First-principles data

- Mo1 Se2, two-dimensional structure: WC ionization energy 5.35 eV
- cubic C6 Fe21 K2 [No. 225]: GGA-PBE volume 10.7 Å³ per atom
- In4 S1 Se3, two-dimensional structure: GGA-PBE (remark: doubtful) electron affinity 4.49 eV
- tetragonal Ag2 Ni1 Pt1 Ru4 [No. 123], on the lattice of NiPtAg2Cu4: r2SCAN meta-GGA calculated band gap 0.00 eV
- Fe4PtNi3 [P4/mmm], +6.75% shear strain between [001] and [110]: GGA-PBEsol mean distance to the nearest neighbour 2.446 Å, shortest distance from Ni to its first shell of neighbours 2.418 Å, longest distance from Ni to its first shell of neighbours 2.655 Å
- Hf4AuAgAl6 [C2/m], +2% biaxial strain in the (001) plane: GGA-PBEsol lattice constant a 9.174 Å, lattice constant b 5.393 Å, lattice constant c 9.089 Å, density 9.314 g/cm³, mean distance to the nearest neighbour 2.766 Å, shortest distance from Ag to its first shell of neighbours 2.597 Å
- monoclinic Ge3 Pt4 Si1 [No. 6]: GGA-PBE density of states within about 0.2 eV of the Fermi level 0.240 states/eV per atom
- orthorhombic Al4 As1 Sb3 [No. 65]: DFT-LDA density of states within about 0.2 eV of the Fermi level 0.446 states/eV per atom